CaRhAsF (space group P4/nmm); PBEsol; density of states within about 0.2 eV of the Fermi level: 0.477 states/eV per atom; shear modulus (Hill average): 43.54 GPa; Young's modulus (Hill average): 111.9 GPa; elastic constant C11: 156.0 GPa; elastic constant C12: 62.73 GPa; elastic constant C13: 64.40 GPa
TaCo2Al (space group Fm-3m), Sn substituting for Ta, 1 in 8; r2SCAN; density of states within about 0.4 eV of the Fermi level: 0.221 states/eV per atom; spin polarisation near the Fermi level: 94.93 %; net spin moment of the cell: 15 μB; largest spin moment on one atom: 1.200 μB
monoclinic Ti5O2 (001) surface (space group No. 15), 5.4 Å film; HSE06 (remark: doubtful: it includes the strain energy of another functional's geometry); surface energy: 2.12 J/m²
tetragonal Nb5Te4 (101) surface (space group No. 87), 6.8 Å film; r2SCAN; surface energy: 1.04 J/m²
kesterite ZnCu2GeS4; HSE06; calculated widest gap near the Fermi level: 1.959 eV; calculated gap between filled and empty levels: 1.959 eV [expt.: band gap = 1.85 eV (kesterite, direct)]
BaSrPd2Ga2 (space group P-3m1), neutral Ga vacancy, 24-atom cell, from the pure elements; PET-OMAD-S (machine-learned potential); formation energy: 1.27 eV
Pb3SnS4 (space group Pmn21), neutral S vacancy (site 1 of 3), 32-atom cell, from the pure elements; SevenNet-l3i5 (machine-learned potential); formation energy: 1.99 eV
hexagonal CaBa5 (space group No. 189); r2SCAN; density of states within about 0.2 eV of the Fermi level: 1.472 states/eV per atom
monoclinic Ge2Bi2Se5 (010) surface (space group No. 8), 11.5 Å film; r2SCAN; ionization potential: 4.78 eV
SrMgZn, (001) film, about 8 Å thick (on the ordered crystal's own axes); optPBE-vdW; calculated band gap: 0.00 eV
hexagonal La2NaC3O9F (space group No. 187), P_O (3-fold site), 1 in 27; LDA; calculated widest gap near the Fermi level: 2.300 eV; calculated gap between filled and empty levels: 0.575 eV
MgGeP2 (space group I-42d), Ta substituting for Mg, 10% Ta; HSE06; calculated widest gap near the Fermi level: 0.750 eV; calculated gap between filled and empty levels: 0.225 eV; net spin moment of the cell: 1 μB; largest spin moment on one atom: 0.452 μB [expt.: undoped MgGeP2 (sphalerite, F-43m): band gap = 2.0 eV]
KCs2I3, film, in (11-20) orientation,, about 10 Å thick ({110} on the underlying cubic axes); SG4; electron affinity: 1.45 eV
chalcopyrite InAgTe2, Pb_In, 1 in 8; r2SCAN; substitution energy: 0.99 eV
orthorhombic V3Ti (001) surface (space group No. 63), 8.4 Å film; r2SCAN; calculated band gap: 0.00 eV
Nb2Ni3Si (space group P63/mmc), (10-10) surface, 8.3 Å film; LDA; work function: 4.42 eV